At the HSE06 ΔSCF on r2SCAN+rVV10 geometries level, a Hf atom (bonded to 4 N, and to 2 N of the surface) of intact adsorbed Hf(NMe2)4 on β-Si3N4(10-10) with 4.5 NH2 and 4.5 NH per nm² (coverage 0.76 per nm²) (remark: its lab check passed, but had no case like this; its calibration, in a metal, may not carry over; less sure for a transition metal in a compound) shows an E_B(Hf 4f7/2) (adsorbate-free surface E_vac = 0, calibrated to one experimental line) of 18.64 eV.
According to r2SCAN, dissolved Be in Re (space group P63/mmc) (remark: this method missed its lab check on differences between solutes) has an equilibrium vacancy-mechanism diffusion activation energy Q, measured from its lowest-energy site of 4.64 eV.